NdCrOS2 (space group C2/m, monoclinic) was studied in r2SCAN, where its rms displacement along one axis at 298 K (Nd) equals 0.071 Å, its rms displacement along one axis at 298 K (Cr) equals 0.068 Å, its rms displacement along one axis at 298 K (O) equals 0.074 Å and its rms displacement along one axis at 298 K (S) equals 0.075 Å. Within r2SCAN, K2GdF5 (space group Pnma, orthorhombic) is found to have a rms displacement along one axis at 298 K (K) of 0.126 Å, a rms displacement along one axis at 298 K (Gd) of 0.092 Å and a rms displacement along one axis at 298 K (F) of 0.126 Å. CuPtPS2 (space group Cmc21, orthorhombic) was studied in r2SCAN, where its rms displacement along one axis at 298 K (Cu) equals 0.098 Å, its rms displacement along one axis at 298 K (Pt) equals 0.057 Å, its rms displacement along one axis at 298 K (P) equals 0.063 Å and its rms displacement along one axis at 298 K (S) equals 0.072 Å. Within r²SCAN+U, Ca3Cr2Ti3O12 (space group Ia-3d) is found to have a rms displacement along one axis at 298 K (Ca) of 0.081 Å, a rms displacement along one axis at 298 K (Cr) of 0.060 Å, a rms displacement along one axis at 298 K (Ti) of 0.062 Å and a rms displacement along one axis at 298 K (O) of 0.080 Å. Within r2SCAN, EuVO4 (space group I41/a) is found to have a rms displacement along one axis at 298 K (Eu) of 0.069 Å, a rms displacement along one axis at 298 K (V) of 0.065 Å and a rms displacement along one axis at 298 K (O) of 0.087 Å. K2LiCdCl5 (space group Cmc21) was studied in r²SCAN+rVV10, where its rms displacement along one axis at 298 K (K) equals 0.168 Å, its rms displacement along one axis at 298 K (Li) equals 0.180 Å, its rms displacement along one axis at 298 K (Cd) equals 0.141 Å and its rms displacement along one axis at 298 K (Cl) equals 0.151 Å. Zn2Ge3O8 (space group P4332, cubic) was studied in r2SCAN, where its rms displacement along one axis at 298 K (Zn) equals 0.072 Å, its rms displacement along one axis at 298 K (Ge) equals 0.060 Å and its rms displacement along one axis at 298 K (O) equals 0.072 Å. Within r2SCAN, half-Heusler TaFeSb (space group F-43m) is found to have a rms displacement along one axis at 298 K (Ta) of 0.055 Å, a rms displacement along one axis at 298 K (Fe) of 0.056 Å and a rms displacement along one axis at 298 K (Sb) of 0.057 Å. Within r2SCAN, Nb2Ir2InSb (space group I-42d, tetragonal) is found to have a rms displacement along one axis at 298 K (Nb) of 0.058 Å, a rms displacement along one axis at 298 K (Ir) of 0.059 Å, a rms displacement along one axis at 298 K (In) of 0.066 Å and a rms displacement along one axis at 298 K (Sb) of 0.062 Å. AgRh2F12 (space group P-1) was studied in r²SCAN+rVV10, where its rms displacement along one axis at 298 K (Ag) equals 0.138 Å, its rms displacement along one axis at 298 K (Rh) equals 0.139 Å and its rms displacement along one axis at 298 K (F) equals 0.175 Å. Within r²SCAN+rVV10, C7H7NO6Zn (space group C2/c, monoclinic) is found to have a rms displacement along one axis at 298 K (N) of 0.112 Å, a rms displacement along one axis at 298 K (H) of 0.179 Å, a rms displacement along one axis at 298 K (Zn) of 0.115 Å, a rms displacement along one axis at 298 K (C) of 0.113 Å and a rms displacement along one axis at 298 K (O) of 0.143 Å. Within r²SCAN+U, MgMn2V2O8 (space group Amm2, orthorhombic) is found to have a rms displacement along one axis at 298 K (Mg) of 0.107 Å, a rms displacement along one axis at 298 K (Mn) of 0.087 Å, a rms displacement along one axis at 298 K (V) of 0.077 Å and a rms displacement along one axis at 298 K (O) of 0.100 Å. DyCo2Ge2 (space group I4/mmm) was studied in r2SCAN, where its rms displacement along one axis at 298 K (Dy) equals 0.078 Å, its rms displacement along one axis at 298 K (Co) equals 0.072 Å and its rms displacement along one axis at 298 K (Ge) equals 0.070 Å. Within r2SCAN, Ba3ZnSb2O9 (space group P63/mmc) is found to have a rms displacement along one axis at 298 K (Ba) of 0.088 Å, a rms displacement along one axis at 298 K (Zn) of 0.079 Å, a rms displacement along one axis at 298 K (Sb) of 0.063 Å and a rms displacement along one axis at 298 K (O) of 0.101 Å. NiGa2Cl8 (space group C2/c, monoclinic) was studied in r²SCAN+U+rVV10, where its rms displacement along one axis at 298 K (Ni) equals 0.140 Å, its rms displacement along one axis at 298 K (Ga) equals 0.144 Å and its rms displacement along one axis at 298 K (Cl) equals 0.161 Å. Co10Ge3O16 (space group R-3m) was studied in r²SCAN+U, where its rms displacement along one axis at 298 K (Co) equals 0.068 Å, its rms displacement along one axis at 298 K (Ge) equals 0.057 Å and its rms displacement along one axis at 298 K (O) equals 0.072 Å.